First-principles data

With DFT-PBE, we obtain for hexagonal Ag2O(11-20) (film 12.8 angstroms in thickness) a surface energy of 0.8 J/m2. Calculations on monoclinic Hf4Zr6AlVN12 (No. 5) with DFT (r2SCAN) yield a density of states within about 0.4 eV of the Fermi level of 0.292 states/eV per atom, a spin polarisation near the Fermi level of 14.64 % and a largest spin moment on one atom of 1.716 μB. With DFT (LDA), we obtain for rhombohedral CdHgSTe(11-20) (No. 160) (film 8.7 angstroms in thickness) (remark: doubtful: it includes the strain energy of another functional's geometry) a surface energy of 0.3 J/m2. With DFT (r2SCAN), we obtain for the (110) surface of chalcopyrite AgGaS2 (I-42d) (10.0 Å film) an electron affinity of 4.1 eV. Calculations on an isolated sheet of monoclinic WMoS3Se (No. 8) (3-layer) with HSE06@PBE (remark: doubtful) yield an electron affinity of 4.7 eV. Calculations on Mo on the Nb site in monoclinic TaNbAsP (No. 7) (site fraction 1/8) with PET-OMat-S+D3(BJ) (machine-learned potential) yield a substitution energy of 1.0 eV. With PET-OMat-S (machine-learned potential), we obtain for Zn substituting for In in InBP2 (P-4m2) (1 in 8) a substitution energy of -0.8 eV. Calculations on monoclinic LuScTa2O8 (No. 5) with vdW-DF-cx yield a calculated widest gap near the Fermi level of 3.826 eV and a calculated gap between filled and empty levels of 3.826 eV. With DFT-PBE, we obtain for rhombohedral Pb2HfZrO6 (No. 160) (remark: doubtful) a hole mass (harmonic mean over directions) of 0.926 m_e. With hybrid DFT (HSE06), we obtain for an isolated sheet of GeCr2SiSe6 a net magnetic moment of 0.6 μB/atom. With DFT-PBE, we obtain for orthorhombic Sr2CuO3(100) (No. 71) (film 5.3 angstroms in thickness) a work function of 3.4 eV. Calculations on tetragonal Rb3TaO8 (No. 121) with MS2 yield a calculated widest gap near the Fermi level of 3.973 eV and a calculated gap between filled and empty levels of 3.973 eV. Calculations on S-MgCuAl2(001) (film 7.0 angstroms in thickness) with DFT-PBE yield a work function of 4.0 eV. Calculations on rhombohedral In2S3(0001) (No. 167) (film 11.7 angstroms in thickness) with DFT-PBEsol yield a surface energy of 0.2 J/m2. Calculations on Ga on the Si site in orthorhombic HfPdSi (No. 62) (site fraction 1/8) with DFT-PBEsol yield a lattice constant a of 6.530 Å, a lattice constant b of 3.848 Å, a lattice constant c of 7.558 Å, a mean distance from the doped site to its 9 nearest neighbours of 2.667 Å and a change in volume per atom of 0.591 %. Calculations on monoclinic Pb6SeS5 (No. 12) with DFT-PBE yield an elastic Debye temperature of 217.9 K. With DFT (r2SCAN), we obtain for monoclinic ordered Zr0.5Ti0.5N (No. 6) a density of states within about 0.4 eV of the Fermi level of 0.401 states/eV per atom. Calculations on a neutral Ta-on-vanadium antisite defect in trigonal TaNbVN3 (No. 156) (24-atom simulation cell) with DFT-PBE yield a density of states within about 0.4 eV of the Fermi level of 0.127 states/eV per atom. Calculations on trigonal ordered Sn0.5Ge0.5(11-20) (No. 156) (4.3 Å thick hydrogen-passivated film) with DFT-PBEsol yield a calculated smallest direct gap of 1.828 eV. Calculations on tetragonal Cs2PbCl6 (No. 139) with DFT-PBEsol yield a lattice constant a of 7.356 Å, a lattice constant c of 10.40 Å, a density of 4.048 g/cm³, a mean distance to the nearest neighbour of 2.790 Å and a mean distance from Pb to its 6 nearest neighbours of 2.537 Å. With DFT-PBEsol, we obtain for Cl substituting for N in TiN (P63/mmc) (1 in 18) a density of states within about 0.4 eV of the Fermi level of 0.407 states/eV per atom. Calculations on Co substituting for Cu in AuCuO (Cmme) (1 in 8) with DFT-PBEsol yield a lattice constant a of 6.026 Å, a lattice constant c of 4.169 Å, a mean distance from the doped site to its 2 nearest neighbours of 1.812 Å and a change in volume per atom of -0.824 %. Experimentally, CsF (Fm-3m) has a = 6.01 Å (rock-salt, 298 K) and a density of 4.64 g/cm³ (single crystal). Calculations on rock-salt CsF (No. 225) with DFT-PBEsol yield a lattice constant a of 5.948 Å, a density of 4.794 g/cm³, a mean distance to the nearest neighbour of 2.974 Å and a shortest distance between two atoms of 2.974 Å. Calculations on rock-salt ScN(110) (No. 225) (film 9.6 angstroms in thickness) with BLYP yield an ionization energy of 3.3 eV. Calculations on the (010) surface of GaAl2Sb3 (Cm) (19.6 Å film) with DFT-PBEsol yield a surface energy of 0.6 J/m2. Calculations on a (001) film of Al2Si2O7 (about 9 Å thick (on the ordered crystal's own axes), with Ga for the outermost Al) with hybrid DFT (HSE06) yield an electron affinity of 2.2 eV. With MACE-MPA-0 (machine-learned potential), we obtain for orthorhombic CoRu2Ni2Si10 (No. 44) a shear modulus (Hill average) of 28.66 GPa, a Young's modulus (Hill average) of 81.37 GPa, a highest zone-centre vibration of the computed cell of 377.9 cm⁻¹, a Poisson's ratio (Hill average) of 0.420, a longitudinal speed of sound in a polycrystal of 6.319 km/s and a transverse speed of sound in a polycrystal of 2.351 km/s. As measured, HfO2 (phase not stated) has an electron affinity of 2.7 eV. Calculations on ferroelectric orthorhombic HfO2(100) (film 5.3 angstroms in thickness) with HSE06@PBE yield an electron affinity of 2.6 eV. Calculations on monoclinic Sn2Sb2Se5(010) (No. 8) (film 11.8 angstroms in thickness) with WC yield a calculated smallest direct gap of 0.665 eV. With DFT (r2SCAN), we obtain for orthorhombic PdNiSi2(100) (No. 31) (film 3.4 angstroms in thickness) a density of states within about 0.2 eV of the Fermi level of 0.423 states/eV per atom. With DFT-PBEsol, we obtain for tetragonal KCoMnAs2(100) (No. 119) (film 5.7 angstroms in thickness) a surface energy of 1.1 J/m2. With r²SCAN+rVV10, we obtain for P on the Ge site (6-fold site) in monoclinic Ge3F8 (No. 14) (16.7% P-doped) (remark: doubtful: two programs disagree under rev-vdW-DF2) a lattice constant c of 12.66 Å.